{"formula": "aluminum-doped wurtzite ZnO (4.17% of the cation sites) with 2.08% compensating cation vacancies", "case": "σ = 0, monodomain, single SQS configuration, Zn45Al2O48", "xc": "DFT (r2SCAN)", "remark": "the same calculation in r2SCAN+rVV10 missed its lab check", "piezoelectric strain coefficient d33 [pm/V]": 11.9, "piezoelectric strain coefficient d31 [pm/V]": -5.7, "piezoelectric strain coefficient d15 [pm/V]": -12.9, "substrate-clamped piezoelectric response d33,f along c [pm/V]": 6.17}
{"formula": "Al,Gd-codoped polar orthorhombic (Pca2_1) HfO2 with Al on 6.25% and Gd on 6.25% of the cation sites and compensating vacancies on 3.12% of the O sites", "case": "zero stress, single Hf28Al2Gd2O62 SQS, single domain, axis 1 ∥ long axis, axis 3 ∥ P (fluorite reference)", "xc": "r²SCAN+rVV10", "remark": "not checked against measurements; the polar phase is strongly distorted; uncertain, as one strain is very soft; functionals disagree widely", "piezoelectric strain coefficient d33 [pm/V]": -0.6}